tetragonal Ca$_3$UAs$_4$ (No. 139) by r2SCAN+rVV10 -> volume per atom 25.1 Å³ per atom
SrNiO3 (Pm-3m), (221) surface by r2SCAN meta-GGA -> E$_{surf}$ 0.95 J/m^2
orthorhombic SrCu$_2$O$_3$ (No. 65) by r2SCAN meta-GGA -> volume per atom 13.2 Å³ per atom
orthorhombic Cs$_2$P$_3$ (No. 69), (111) surface by r2SCAN meta-GGA -> IP 2.53 eV
monoclinic TiV$_3$O$_9$ (No. 9) by HSE06 hybrid DFT -> formation energy -2.60 eV atom⁻¹
Y4Co4Ga (C2/m) by r2SCAN meta-GGA -> bulk modulus 79 GPa
orthorhombic La$_3$Ni$_4$As$_4$ (No. 71) by r2SCAN+rVV10 -> volume per atom 18.8 Å³ per atom
triclinic ScAsS$_4$ (No. 2) by r2SCAN+rVV10 (remark: the crystal is unstable) -> energy change ΔE on losing sulfur as a solid -0.60 eV per S atom
cubic VFeCoGa (No. 216) by r2SCAN+DMFT at 600 K with a fixed double counting, paramagnetic -> DMFT bandgap E$_g$ in the PM phase 0.0 eV, max. local √⟨m_z²⟩ (DMFT) 1.79 μB, largest dynamically screened local magnetic moment along a single axis in the paramagnetic phase (DMFT) 0.62 μB
bcc Fe (Im-3m), (100) surface by r2SCAN meta-GGA -> work function 3.73 eV; vs observed: work function 4.67 eV (α, single crystal, (100) face, electropolished, cleaned by argon ion bombardment and annealing)
V3AsTe3 (P63/m) by r2SCAN+rVV10 -> formation energy -0.56 eV atom⁻¹
tetragonal Sr$_3$Cr$_2$O$_7$ (No. 139) by r2SCAN+U -> G-modulus 89 GPa, tensile modulus 223 GPa
orthorhombic Sc$_2$Mn$_3$Fe (No. 63) by r2SCAN meta-GGA -> bulk modulus 76 GPa
Li4FeSbO6 (C2) by r2SCAN+U -> formation energy -2.06 eV atom⁻¹
monoclinic BaLaF$_5$ (No. 15) by r2SCAN+rVV10 -> G-modulus 22 GPa, tensile modulus 59 GPa
rhombohedral CuCrS$_2$ (No. 160) by r2SCAN meta-GGA -> formation energy -0.77 eV atom⁻¹